[r²SCAN on HSE06 geometries] polar orthorhombic HfO₂ [Pca2₁], nearest-neighbor v_O–Sr_Hf pair, charge +1, spin 1/2, on the O site with 3 Hf at a mean 2.10 Å, about C1 symmetry, nucleus: Sr with 7 O at 2.30 to 2.72 Å, part of the defect, 2.67 Å from the atom with the most spin (remark: this charge is never the stable one; the electron may be partly the host's own; the isotropic part lacks core polarization): isotropic ⁸⁷Sr hyperfine coupling a = -2.96 MHz, axial ⁸⁷Sr hyperfine coupling b (A∥ = a + 2b) = -1.68 MHz
[PBEsol on HSE06 geometries] tetragonal SrTiO₃, Re_Ti center, charge +2, spin 1/2, about C1 symmetry, nucleus: Sr with 12 O at 2.64 to 2.94 Å, 3.43 Å from the atom with the most spin (remark: some of the distortion may be the host's own; the isotropic part lacks core polarization): isotropic ⁸⁷Sr hyperfine coupling a = -0.69 MHz, axial ⁸⁷Sr hyperfine coupling b (A∥ = a + 2b) = -0.12 MHz